Computed values

## NiAl (CsCl prototype), Σ3 (111)[1-10] symmetric tilt grain boundary, Mo on Ni site, Ni substitutional site, 2.6 Å off the boundary plane, 1 solute/0.57 nm²
DFT-r2SCAN results
remark: not checked against measurements
E_seg relative to a substitutional site in bulk NiAl (negative if bound): -0.27 eV

## Mo on Ni sites at the coincidence-matched bcc Ta(110)/NiAl(110) interface, area per solute 0.70 nm², surface cell ratio 2:3, relative rotation 0°, residual Ta strain 0.1% / 0.1%
DFT-PBEsol results
remark: not checked against measurements; an idealized interface, with no sites tried inside the Ta
solute segregation energy to the energetically preferred site from a substitutional site in bulk NiAl (negative if bound): -0.72 eV